Computed values

compound & functional & remark & shortest interatomic distance to W at the top of the lowest hopping barrier [Å] & adatom height at the transition state of the easiest hop, relative to the clean surface's outermost atom [Å] & q_Bader(TS), lowest-barrier hop [e] & size of the adatom's Hirshfeld spin moment at the activated state of the easiest hop [μ_B] \\
\hline
a single Ag adatom on W(100) & r²SCAN+rVV10 & the slab's magnetism may be an artefact & 2.72 & 2.37 & -0.29 & 0.00 \\
individual molybdenum adatom on a two-monolayer pseudomorphic tungsten film on Ru(0001) & r²SCAN+rVV10 & the added element's arrangement is assumed & 2.44 & 1.78 & 0.01 & 0.00 \\